We ran GGA-PBE on WC-type tantalum monoarsenide and found that its volume is 18 Å³/atom.
We ran GGA-PBE on Hf4Al2CN in P-3m1 (+1.5% biaxial strain in the (0001) plane) and found that its density of states within about 0.2 eV of the Fermi level is 0.346 states/eV per atom.
When a sheet of tin(IV) selenide (+1.2% uniaxial strain in its plane, at right angles to a shortest lattice vector) is calculated with WC, the electron affinity is 5.3 eV.
We ran SevenNet-0 (machine-learned potential) on In2Al2NAs3 in Pm (+2.4% uniaxial strain along [100]) and found that its volume is 22 Å³/atom.
We ran GGA-PBEsol on B5N2Sb2As in C2 and found that its formation energy is 0.2 eV/atom.
We ran GGA-PBE on NbAl in P-6m2 and found that its density of states within about 0.2 eV of the Fermi level is 0.672 states/eV per atom and its mean Fermi velocity is 4.800 10⁵ m/s.
We ran GGA-PBEsol on Co2ZrSi6 in Immm and found that its density is 4.961 g/cm³, its mean distance to the nearest neighbour is 2.368 Å, its lattice constant a is 3.754 Å, its lattice constant b is 6.718 Å, its lattice constant c is 10.02 Å and its mean distance from the Zr site to its 8 nearest neighbours is 2.743 Å.
We ran GGA-PBEsol on Sr2HfSnO6 in C2/m (at 12 GPa) and found that its lattice constant a is 9.705 Å, its lattice constant b is 5.601 Å, its lattice constant c is 5.674 Å, its density is 7.536 g/cm³, its mean distance to the nearest neighbour is 2.102 Å and its shortest distance from O to its first shell of neighbours is 2.022 Å.
We ran PBE0@PBE on In2GeSiO7 in Cm and found that its calculated band gap is 4.8 eV.
We ran GGA-PBEsol on PbCa3O4 in C2/m and found that its mean electron effective mass is 1.53 m_e.
We ran GGA-PBEsol on Cs2CdPbBr6 in Fm-3m (+1% biaxial strain in the (001) plane) and found that its density is 4.783 g/cm³, its mean distance to the nearest neighbour is 3.017 Å, its shortest distance from Br to its first shell of neighbours is 2.713 Å, its longest distance from Br to its first shell of neighbours is 2.958 Å and its strain normal to the (001) plane is -0.522 %.
When zinc-blende cadmium(II) sulfide (+4.5% shear strain between [001] and [110]) is calculated with Stillinger-Weber (force field), the energy relative to the unstrained cell is 7.305 meV/atom and the shear stress is 2.092 GPa.